First-principles data

| compound | space group | case | theory | remark | result |
|---|---|---|---|---|---|
| cubic Cu₃AsS₄ | P4̄3m | Se atom occupying a S lattice site (Se_S), 1-in-16 replacement | r²SCAN | - | lattice parameter a 5.276 Å; average of the 4 shortest interatomic distances from the doping site 2.399 Å; relative variation of the volume per atom 1.104 % |
| hexagonal AlB₂N₃ | P6₃/mcm | isolated sheet, 1-layer | LDA | - | calculated band-gap energy 3.9 eV |
| Ca-Sn compound CaSn₂ | - | (101̄0)-cut slab, slab thickness of about 12 Å | TASK | - | calculated band-gap energy 0.0 eV |
| tetragonal Ir-Co-Ni compound Ir₂CoNi | I4̄m2 | (100) facet, film thickness 7.2 Å | HSEsol | - | density of states N(E) averaged over approximately E_F ± 0.2 eV 0.450 states/eV per atom; spin polarization near E_F -9.76 %; maximum atom-resolved spin moment 2.224 μ_B |
| Cu8Al | - | (100) film, about 8 Å thick ({110} on the underlying cubic axes), with Ag for the outermost Cu | HSEsol | - | vacuum work function 4.2 eV |
| InSbO₃ | - | Ge atom occupying an In lattice site (Ge_In) in a sheet, 1-in-6 replacement | r²SCAN | - | E_vac − E_VBM 3.1 eV |
| tetragonal Ta-Al compound Ta₃Al₂ | P4/mbm | (100) facet, film thickness 17.3 Å | MGGAC | - | density of states N(E) averaged over approximately E_F ± 0.2 eV 0.449 states/eV per atom |
| hexagonal gadolinium indium oxide GdInO₃ | P6₃cm | Ge atom occupying an In lattice site (Ge_In), 1-in-6 replacement | HSE06 | doubtful | net spin magnetisation per cell 42 μ_B; maximum atom-resolved spin moment 6.843 μ_B |
| tetragonal La-Cu-Zn compound LaCu₂Zn₂ | I4/mmm | Pt atom occupying a Cu lattice site (Pt_Cu), 1-in-10 replacement | r²SCAN | - | density of states N(E) averaged over approximately E_F ± 0.4 eV 0.590 states/eV per atom |
| hexagonal MoSeTe | P6₃mc | Sb atom occupying a Te lattice site (Sb_Te), with 12.5% antimony | HSE06 | doubtful | calculated maximum gap around the Fermi energy 0.539 eV |
| CdZnS2 | Pmm2 | As substituting for S (next to 4 Cd), 1 in 12 | M06-SX | - | calculated maximum gap around the Fermi energy 1.372 eV; calculated HOMO-LUMO energy gap ΔE_HL 0.000 eV |
| tetragonal lanthanum copper bismuth oxide La₃Cu₂BiO₈ | P4mm | - | r2SCAN+rVV10 | - | spin polarization near E_F -1.01 %; maximum atom-resolved spin moment 0.037 μ_B |
| Ge2Bi2Se5 | Cm | - | optB86b-vdW | doubtful: it includes the strain energy of another functional's geometry | enthalpy of formation -0.3 eV per atom |
| monoclinic Au-Ag-In compound Au₃Ag₂In | P2/m | (001) facet, film thickness 12.8 Å | r²SCAN | doubtful: the k-mesh, or the interpolation on it, may be too coarse | density of states N(E) averaged over approximately E_F ± 0.2 eV 0.272 states/eV per atom |
| orthorhombic strontium palladium antimonide SrPd₂Sb | Pnma | (100) facet, film thickness 11.6 Å | r2SCAN+SOC | - | density of states N(E) averaged over approximately E_F ± 0.2 eV 0.546 states/eV per atom |
| ScRhPt2 | P4/mmm | Hf substituting for Sc, 1 in 8 | r²SCAN | doubtful | substitution energy E_sub -0.4 eV |
| trigonal Rh-Pd compound Rh₂Pd₇ | P3̄1m | - | HISS | - | density of states N(E) averaged over approximately E_F ± 0.4 eV 1.100 states/eV per atom |
| NiAs-type NbS | P63/mmc | Sb substituting for Nb, 1 in 24 | HSE06 | - | density of states N(E) averaged over approximately E_F ± 0.4 eV 0.493 states/eV per atom |
| TcBr3 | Pmmn | neutral Br vacancy (site 1 of 4), 32-atom cell | HSE06 | doubtful: the run may have ended in a false, metastable or unconverged electronic or spin state | density of states N(E) averaged over approximately E_F ± 0.4 eV 0.513 states/eV per atom |
| tetragonal Co-Pt-Ni-Cu compound CoPt₄Ni₂Cu | P4mm | Pd atom occupying a Ni lattice site (Pd_Ni) (site 2 of 2), with 5.56% palladium | r²SCAN | - | density of states N(E) averaged over approximately E_F ± 0.4 eV 0.894 states/eV per atom; spin polarization near E_F -50.58 %; net spin magnetisation per cell 45.69 μ_B; maximum atom-resolved spin moment 2.173 μ_B |
| CaAu10Cu2 | P-1 | neutral Au vacancy (12-fold site), 26-atom cell | OFR2 | - | density of states N(E) averaged over approximately E_F ± 0.4 eV 0.287 states/eV per atom |
| Hf2ZnC | R-3m | (11-20) surface, 8.1 Å film | HSE06 | doubtful: it includes the strain energy of another functional's geometry | E_surf 2.4 J/m2 |
| tetragonal Mn-Au-Al compound MnAu₂Al | P4/mmm | Re atom occupying a Mn lattice site (Re_Mn), 1-in-8 replacement | GGA-PBEsol | not the ground state; doubtful | substitution energy E_sub 1.3 eV |
| rhombohedral MgCd₄S₂Te₃ | R3m | - | BEEF-vdW | - | calculated smallest valence-to-conduction band gap at the same k-point 0.225 eV |
| trigonal Ni-Au-Cu-Sn compound Ni₂Au₃CuSn₆ | P3̄1m | - | HSE12 | - | density of states N(E) averaged over approximately E_F ± 0.4 eV 0.288 states/eV per atom |
| hexagonal Y-Cu-Ga compound YCu₄Ga₆ | P6̄m2 | Si atom occupying a Ga lattice site (Si_Ga) (12-fold site), with 8.33% silicon | r2SCAN+SOC | - | density of states N(E) averaged over approximately E_F ± 0.4 eV 0.286 states/eV per atom |
| rhombohedral magnesium mercury sulfide MgHgS₂ | R3̄m | Sb atom occupying a S lattice site (Sb_S), 1-in-14 replacement | DD-PBE0 | - | net spin magnetisation per cell 1 μ_B; maximum atom-resolved spin moment 0.456 μ_B |
| cubic rhodium nickel germanide Rh₂NiGe | Fm3̄m | - | r²SCAN | - | enthalpy of formation -0.3 eV per atom |
| cubic Sr-La-Au-In compound SrLaAuIn | F4̄3m | neutral La-on-In antisite defect (La_In), 32-site supercell, all Δμ = 0 relative to the elemental phases | HSE06 | doubtful: it includes the strain energy of another functional's geometry | defect formation energy 2.2 eV |
| monoclinic Pb₄Sn₄Se₃Te₅ | Cm | Bi atom occupying a Pb lattice site (Bi_Pb) (site 1 of 3), 1-in-8 replacement | vdW-DF2 | doubtful: it includes the strain energy of another functional's geometry | substitution energy E_sub 1.3 eV |
| Na2MnSnSe4 | I-4 | Al substituting for Mn, 1 in 4 | DD-RSH-CAM | - | net spin magnetisation per cell 4 μ_B; maximum atom-resolved spin moment 4.629 μ_B |
| triclinic hafnium zirconium nitride Hf₃Zr₅N₈ | P1̄ | C atom occupying a N lattice site (C_N) (site 2 of 4), 1-in-16 replacement | HSE06 | doubtful: it includes the strain energy of another functional's geometry | substitution energy E_sub 1.2 eV |